Calculated properties

Within r2SCAN, CaF2 (Fm-3m) (fluorite-type structure, in tension along [111], other stresses relaxed) (remark: past the first instability in r2SCAN) is found to have a ρv² of the slowest elastic wave at 12.5% elongation of 10.4 GPa.

Within ωB97M(2) with measured sublimation enthalpies, the net reaction RuCl4(gas) + 4 SiH(CH3)3(gas) → Ru(solid) + 4 SiCl(CH3)3(gas) + 2 H2(gas) (remark: the same calculation in ωB97M-V missed its lab check) is found to have a ΔH_r at 298 K of -6.77 eV.